1. cubic CoTi in No. 221, carbon trapped by the cobalt vacancy, C coordination: 2 Co + 4 Ti: r2SCAN+rVV10 on rescaled r2SCAN geometries (remark: not checked against measurements; run without spin, though r2SCAN and PBEsol would make the crystal ferromagnetic; a site further from the vacancy may bind it more) binding energy of interstitial carbon to the vacancy excluding ZPE (positive for attraction) -0.05 eV, zero-point-corrected vacancy binding energy E_bind of interstitial C (ZPE from r2SCAN, positive when binding is favorable) -0.04 eV
2. hexagonal N6Ta5 in No. 193, carbon trapped by the tantalum vacancy, the lowest of the inequivalent Ta sites, C next to 1 N, host N/Ta displaced off the lattice sites: RPBE on rescaled r2SCAN geometries (remark: not checked against measurements; the real crystal is probably full of vacancies, unlike this ideal one; a site further from the vacancy may bind it more) binding energy of interstitial carbon to the vacancy excluding ZPE (positive for attraction) -0.25 eV, zero-point-corrected vacancy binding energy E_bind of interstitial C (ZPE from r2SCAN, positive when binding is favorable) -0.25 eV